Relaxed structures from a DFT study of N on O's site near the interface of SiO2 on the polar faces of GaN

They can include metastable forms and reference structures, such as a clean host or a free molecule. Learned potentials proposed many of the starting structures, and made any amorphous part.

A periodic cell (Ga158H12N151O145Si66, net moment 1 μB), relaxed in HSE06:
532
Lattice="11.0371 11.4701 0 -11.9201 11.4701 0 0.483 -0.349 25.1699" pbc="T T T"
N -9.173 8.86 0.447
N 2.305 8.86 0.445
N -3.019 7.217 0.512
N -3.461 18.686 0.514
N -6.885 11.126 0.619
N 4.593 11.126 0.617
N -2.097 4.196 0.707
N 3.224 5.743 0.723
N 0.12 6.492 0.726
N -6.067 8.023 0.699
N 5.411 8.022 0.698
N -2.539 15.666 0.709
N 2.783 17.214 0.723
N -0.321 17.961 0.728
N -0.769 9.576 0.833
N -5.672 16.36 0.753
N 5.806 16.361 0.751
N -1.21 21.045 0.834
N -1.166 1.2 0.915
N 1.01 3.479 0.858
N -3.76 10.364 0.858
N 7.72 10.363 0.858
N -10.03 11.941 0.857
N 1.449 11.941 0.855
N -1.608 12.671 0.916
N -4.723 13.407 0.91
N 6.755 13.407 0.907
N 0.568 14.949 0.858
N -7.81 14.201 0.974
N 3.668 14.201 0.973
Ga -7.405 9.36 1.228
Ga 4.073 9.359 1.226
Ga -3.466 5.445 1.267
Ga 1.882 7.073 1.27
Ga -1.224 7.747 1.259
Ga -4.28 8.558 1.331
Ga 7.199 8.557 1.331
Ga -10.449 10.099 1.323
Ga 1.03 10.099 1.321
Ga -3.907 16.914 1.27
Ga 1.441 18.543 1.272
Ga -1.665 19.217 1.261
Ga -2.503 2.444 1.442
Ga 2.764 4.005 1.441
Ga -0.356 4.75 1.368
Ga 4.998 6.212 1.377
Ga -5.163 11.595 1.398
Ga 6.316 11.595 1.395
Ga -8.202 12.364 1.363
Ga 3.276 12.364 1.361
Ga -2.944 13.914 1.445
Ga 2.322 15.475 1.441
Ga -0.797 16.22 1.371
Ga 4.556 17.683 1.377
Ga 0.563 1.714 1.504
Ga -2.024 10.901 1.499
Ga 9.455 10.9 1.499
Ga 0.122 13.184 1.505
Ga -6.042 14.666 1.533
Ga 5.437 14.667 1.53
N -1.229 7.783 3.247
N -7.388 9.325 3.226
N 4.091 9.325 3.224
N -1.671 19.253 3.248
N -0.334 4.731 3.324
N -3.421 5.504 3.256
N -6.494 6.264 3.316
N 4.985 6.263 3.317
N 1.898 7.054 3.252
N -4.29 8.544 3.283
N 7.189 8.543 3.283
N -10.458 10.077 3.284
N 1.021 10.077 3.283
N -8.243 12.368 3.34
N 3.235 12.368 3.338
N -0.776 16.201 3.326
N -3.862 16.973 3.26
N 1.456 18.525 3.254
N 0.582 1.685 3.423
N -2.528 2.446 3.393
N 2.765 3.985 3.373
N -2.062 10.854 3.421
N 9.417 10.853 3.421
N -5.169 11.599 3.355
N 6.309 11.598 3.352
N 0.14 13.155 3.423
N -2.97 13.916 3.396
N -6.053 14.669 3.445
N 5.425 14.67 3.442
N 2.323 15.456 3.373
Ga 3.215 5.778 3.949
Ga 0.119 6.53 3.904
Ga -2.973 7.268 3.937
Ga -6.066 8.057 3.925
Ga 5.413 8.056 3.924
Ga -9.131 8.823 3.933
Ga 2.347 8.823 3.931
Ga -0.737 9.548 3.948
Ga -0.323 18 3.907
Ga -3.414 18.737 3.939
Ga -1.179 21.017 3.948
Ga -1.192 1.177 4.025
Ga 0.998 3.481 3.998
Ga -2.106 4.249 3.964
Ga -5.164 5.005 3.981
Ga -3.843 10.322 3.974
Ga 7.635 10.321 3.972
Ga -6.936 11.086 3.965
Ga 4.543 11.086 3.962
Ga -10.011 11.853 3.968
Ga 1.468 11.854 3.967
Ga -1.633 12.648 4.028
Ga -4.73 13.379 4.016
Ga 6.748 13.379 4.011
Ga -7.838 14.157 4.006
Ga 3.64 14.158 4.004
Ga 0.556 14.951 4
Ga -2.547 15.718 3.969
Ga -5.605 16.475 3.983
Ga 2.773 17.248 3.95
N 0.997 3.464 5.928
N -2.109 4.248 5.913
N -5.174 5.006 5.926
N 3.229 5.765 5.894
N 0.127 6.524 5.875
N -2.974 7.278 5.899
N -6.054 8.052 5.896
N 5.426 8.051 5.895
N -9.128 8.829 5.894
N 2.351 8.829 5.891
N -0.732 9.558 5.9
N -3.842 10.324 5.929
N 7.636 10.323 5.926
N -6.933 11.091 5.928
N 4.546 11.09 5.924
N -10.026 11.852 5.92
N 1.453 11.854 5.919
N 6.732 13.388 5.945
N 0.555 14.934 5.93
N -2.55 15.715 5.919
N -5.615 16.475 5.929
N 2.786 17.236 5.896
N -0.315 17.993 5.879
N -3.415 18.747 5.901
N -1.173 21.027 5.9
N -1.634 12.635 5.973
N 9.844 12.635 5.971
N -4.744 13.388 5.951
N -7.843 14.165 5.955
N 3.635 14.167 5.952
Ga -0.332 4.733 6.527
Ga 1.906 7.039 6.501
Ga -1.209 7.79 6.532
Ga -2.063 10.821 6.546
Ga 9.415 10.82 6.542
Ga -2.978 13.922 6.544
Ga 8.498 13.925 6.534
Ga -0.772 16.203 6.532
Ga 1.464 18.509 6.504
Ga -1.65 19.261 6.536
Ga 0.595 1.674 6.563
Ga 2.75 3.996 6.554
Ga -3.426 5.511 6.59
Ga 4.984 6.273 6.569
Ga -4.291 8.547 6.567
Ga 7.188 8.547 6.567
Ga -7.367 9.311 6.573
Ga 4.113 9.311 6.569
Ga 1.016 10.082 6.57
Ga -5.164 11.599 6.567
Ga 6.315 11.6 6.563
Ga -8.269 12.364 6.554
Ga 3.21 12.365 6.551
Ga 0.152 13.144 6.568
Ga -6.062 14.689 6.555
Ga 5.416 14.69 6.552
Ga 2.308 15.466 6.555
Ga -3.867 16.98 6.593
Ga 4.542 17.743 6.57
Ga 0.574 21.552 6.572
N 1.928 7.042 8.428
N 1.486 18.513 8.431
N 0.608 1.665 8.519
N 2.718 4.007 8.494
N -0.338 4.71 8.469
N 4.989 6.268 8.532
N -1.217 7.791 8.484
N -4.281 8.552 8.531
N 7.199 8.553 8.531
N -7.351 9.311 8.548
N 4.129 9.311 8.544
N 1.019 10.088 8.542
N -2.041 10.807 8.497
N 9.435 10.807 8.491
N -5.155 11.604 8.523
N 6.326 11.606 8.518
N -8.277 12.368 8.505
N 3.205 12.369 8.498
N 0.165 13.134 8.524
N -2.993 13.917 8.475
N 8.48 13.922 8.461
N -6.075 14.696 8.502
N 5.404 14.698 8.498
N 2.275 15.478 8.494
N -0.779 16.181 8.475
N 4.548 17.74 8.533
N -1.657 19.264 8.49
N 0.575 21.558 8.548
N -3.447 5.506 8.553
N -3.888 16.976 8.556
Ga 0.159 6.514 8.993
Ga -1.644 12.634 9.026
Ga 9.827 12.64 9.007
Ga -0.283 17.986 8.998
Ga -2.107 4.218 9.123
Ga 2.335 8.792 9.132
Ga -6.932 11.129 9.118
Ga 4.549 11.13 9.113
Ga -4.756 13.414 9.127
Ga 6.723 13.416 9.122
Ga -7.87 14.195 9.057
Ga 3.609 14.196 9.053
Ga -2.546 15.689 9.129
Ga 1.891 20.262 9.137
Ga 0.976 3.456 9.18
Ga 3.214 5.769 9.171
Ga -2.967 7.28 9.193
Ga -6.016 8.021 9.203
Ga 5.463 8.021 9.199
Ga -0.727 9.535 9.195
Ga -3.803 10.336 9.162
Ga 7.675 10.338 9.16
Ga -10.013 11.862 9.222
Ga 1.47 11.862 9.22
Ga 0.535 14.924 9.189
Ga -5.656 16.452 9.239
Ga 5.822 16.452 9.236
Ga 2.773 17.239 9.172
Ga -3.408 18.751 9.195
Ga -1.172 21.01 9.202
N 0.223 6.509 10.858
N -1.693 12.66 10.913
N 9.792 12.651 10.883
N -7.935 14.226 10.94
N 3.549 14.228 10.936
N -0.221 17.987 10.864
N -2.124 4.204 11.06
N 3.226 5.762 11.095
N 2.38 8.795 11.082
N -3.737 10.362 11.105
N 7.743 10.367 11.107
N -6.945 11.147 11.1
N 4.541 11.146 11.095
N -4.8 13.424 11.073
N 6.683 13.425 11.069
N -2.565 15.679 11.067
N 2.786 17.235 11.094
N 1.932 20.269 11.086
N 0.896 3.425 11.201
N -2.97 7.268 11.172
N -5.993 8.049 11.225
N 5.487 8.047 11.218
N -0.678 9.468 11.221
N 0.458 14.897 11.204
N 5.774 16.424 11.249
N -3.411 18.741 11.172
N -1.129 20.954 11.241
N -9.991 11.872 11.279
N 1.503 11.87 11.252
N -5.705 16.424 11.253
Ga -7.35 9.337 11.461
Ga 4.133 9.338 11.454
Ga -0.377 4.837 11.597
Ga -0.815 16.31 11.602
Ga 0.434 1.57 11.689
Ga -1.128 7.587 11.652
Ga -1.936 10.879 11.68
Ga 9.539 10.906 11.667
Ga -5.119 11.624 11.685
Ga 6.36 11.629 11.686
Ga -8.174 12.515 11.723
Ga 3.309 12.512 11.71
Ga 0.016 13.042 11.742
Ga -3.007 13.891 11.656
Ga 8.48 13.883 11.65
Ga -6.204 14.587 11.718
Ga 5.277 14.587 11.716
Ga -1.572 19.064 11.661
Ga 2.714 3.995 11.78
Ga -3.46 5.447 11.763
Ga 1.892 6.995 11.77
Ga 2.275 15.466 11.778
Ga -3.902 16.922 11.767
Ga 1.452 18.467 11.774
Ga -4.207 8.62 11.882
Ga 7.27 8.621 11.878
Ga 1.102 10.033 11.892
Ga 0.653 21.5 11.915
Ga 4.91 6.267 11.954
Ga 4.469 17.735 11.956
O -0.854 6.039 13.049
N -0.974 11.899 13.13
O -1.295 17.518 13.054
O 10.514 11.801 13.171
O -7.046 13.531 13.202
O 4.431 13.532 13.199
H 2.72 3.932 13.309
H 1.661 6.943 13.282
H 2.287 15.402 13.308
H 1.231 18.405 13.287
O -5.283 11.318 13.428
O 6.203 11.326 13.428
O -3.022 13.513 13.436
O 8.507 13.47 13.414
O -3.295 5.305 13.553
O -3.735 16.784 13.557
O -4.058 8.973 13.671
O 7.39 8.958 13.668
O -10.014 9.762 13.661
O 1.448 9.797 13.656
O 4.768 6.39 13.778
O 4.334 17.849 13.781
Si -1.877 5.58 14.239
Si 9.382 12.404 14.237
Si -2.321 17.066 14.245
Si -2.172 12.468 14.303
Si -4.422 10.377 14.398
Si 7.066 10.376 14.387
O 8.493 11.132 14.729
O -3.024 11.171 14.781
Si -6.973 13.898 14.807
Si 4.498 13.9 14.804
O 3.121 8.074 14.906
Si -9.111 9.486 14.949
Si 2.36 9.499 14.939
O -5.868 15.102 14.887
O 5.599 15.107 14.886
O 2.705 19.541 14.918
O -1.339 4.258 14.969
O -7.955 10.634 14.977
O 3.535 10.628 14.966
O -1.781 15.753 14.989
Si 3.904 6.675 15.111
Si 3.47 18.133 15.115
O 2.797 5.484 15.314
O -1.871 6.828 15.271
O -8.42 14.391 15.327
O 3.047 14.385 15.328
O 2.353 16.95 15.309
O -2.318 18.315 15.275
O -0.9 1.683 15.452
O -1.418 13.19 15.531
O 0.972 3.496 15.687
O -5.399 10.241 15.695
O 6.097 10.257 15.695
O -6.513 12.665 15.731
O 4.958 12.669 15.73
O 0.519 14.962 15.71
Si -0.595 3.203 15.932
Si 2.479 4.023 15.928
Si 2.033 15.492 15.931
O -4.12 5.837 16.032
Si -6.758 11.079 15.978
Si 4.727 11.08 15.971
Si -1.051 14.709 15.974
O -4.568 17.316 16.028
Si -5.156 15.79 16.172
Si 6.324 15.781 16.17
O 1.503 9.576 16.293
O 1.069 21.023 16.303
Si -2.971 6.939 16.436
Si -3.419 18.414 16.441
O -6.711 6.763 16.531
O 4.76 6.785 16.526
O -3.301 8.516 16.665
O 8.173 8.519 16.673
O -4.028 14.781 16.722
O 7.453 14.766 16.705
O -0.998 9.868 16.86
O -1.435 21.333 16.864
O -6.312 15.922 17.302
O 5.178 15.907 17.311
O -1.141 3.337 17.469
O 2.613 4.116 17.512
Si -2.474 9.647 17.496
Si 0.475 9.588 17.508
Si 9.009 9.647 17.498
O -7.239 10.807 17.495
O 4.241 10.802 17.486
O -1.589 14.866 17.51
O 2.176 15.597 17.513
Si 0.036 21.049 17.513
O -3.384 10.969 17.692
O 8.103 10.972 17.688
Si 5.25 5.944 17.846
O -2.374 6.462 17.86
Si 4.82 17.398 17.853
O -2.829 17.925 17.864
Si -2.669 3.199 18.046
Si -3.122 14.689 18.07
O 0.518 8.163 18.297
O 0.071 19.623 18.303
O -10.58 10.78 18.534
O 0.891 10.789 18.529
O -4.885 6.427 18.681
O 6.579 6.441 18.68
O -3.361 13.294 18.828
O 8.112 13.29 18.826
Si 2.736 4.863 18.917
O 4.045 5.824 18.909
Si 2.303 16.333 18.923
O 3.617 17.287 18.92
O -2.112 9.2 19.015
O 9.366 9.199 19.018
Si -7.044 11.287 19.027
Si 4.435 11.279 19.02
Si -3.916 11.789 18.999
Si 7.562 11.785 18.997
O -3.127 4.36 19.09
Si -3.353 5.967 19.055
O -3.601 15.839 19.115
Si -3.812 17.447 19.063
O 1.445 5.794 19.206
O -5.503 11.736 19.163
O 5.975 11.727 19.157
O 1.015 17.264 19.22
O -7.927 12.624 19.282
O 3.549 12.614 19.279
Si 0.979 7.295 19.589
Si 0.537 18.763 19.597
O 2.466 15.113 19.949
O 2.905 3.651 19.952
O -7.459 10.042 20.006
O 4.02 10.034 19.999
Si -10.728 11.326 20.058
Si 0.749 11.324 20.058
O 2.257 8.038 20.236
O 1.81 19.517 20.242
O 1.646 1.395 20.272
O -3.324 11.091 20.342
O 8.152 11.089 20.342
O 1.205 12.861 20.278
Si -8.796 13.564 20.284
Si 2.685 13.557 20.283
O -2.888 6.622 20.446
Si -2.051 10.107 20.362
Si 9.429 10.109 20.363
O -3.341 18.11 20.449
O -0.783 11.094 20.489
O 10.695 11.1 20.485
O -0.26 7.139 20.642
O -0.706 18.601 20.645
Si -8.616 9.371 20.939
Si 2.865 9.364 20.934
O 1.68 10.455 21.044
O -9.799 10.465 21.053
Si -1.722 7.366 21.29
Si -2.166 18.839 21.292
O -2.012 8.95 21.473
O -2.445 20.425 21.477
O -7.969 13.655 21.666
O 3.515 13.652 21.662
O -6.568 11.518 22.352
O 4.912 11.515 22.351
O -8.237 8.924 22.461
O 3.241 8.921 22.457
O -1.835 6.761 22.813
Si -7.094 12.954 22.808
Si 4.387 12.952 22.807
O -2.279 18.23 22.813
O -5.754 8.967 23.427
O 5.724 8.966 23.426
O 4.935 4.502 23.503
O 1.136 7.649 23.525
O 4.493 15.972 23.503
O 0.695 19.118 23.526
O -1.683 2.242 23.623
O -3.112 4.419 23.646
O -0.42 4.611 23.55
O 2.338 5.045 23.571
O -5.888 13.726 23.574
O -2.126 13.713 23.624
O 5.592 13.725 23.573
O -3.553 15.89 23.648
O -0.862 16.081 23.552
O 1.897 16.516 23.571
O 1.122 1.18 23.748
O -4.506 6.573 23.664
O 6.971 6.571 23.665
O 0.68 12.651 23.747
O 4.272 6.926 23.82
O -3.163 8.644 23.841
O 8.314 8.642 23.842
Si 2.305 8.699 23.783
Ga -5.875 10.708 23.793
O -1.571 10.658 23.846
Ga 5.604 10.706 23.793
O 9.908 10.656 23.847
O -4.132 11.229 23.827
O 7.348 11.226 23.826
O 3.831 18.396 23.82
Si 1.863 20.169 23.786
Ga 0.775 5.901 23.936
Si -2.953 7.059 23.943
O -9.812 10.201 23.883
O 1.669 10.202 23.879
Ga 0.334 17.37 23.938
Si -3.395 18.527 23.944
O -8.223 12.515 23.956
O 3.256 12.515 23.954
Ga -5.314 15.483 23.97
Ga 6.165 15.482 23.968
Ga -0.623 0.897 24.111
Si -1.682 3.778 24.053
Si 3.784 5.393 24.098
Si -5.742 7.567 24.1
Si 5.736 7.566 24.1
Ga -1.064 12.368 24.111
Si -2.124 15.249 24.055
Si 3.343 16.864 24.098
Si -3.035 10.174 24.261
Si 8.445 10.172 24.261
Si -9.601 11.75 24.269
Si 1.878 11.75 24.267
H 1.503 3.074 25.006
H -0.342 9.349 24.989
H 1.061 14.545 25.007
H -0.782 20.817 24.99
H -4.269 13.021 25.056
H 7.209 13.022 25.053
H -7.246 13.866 25.13
H 4.231 13.867 25.129
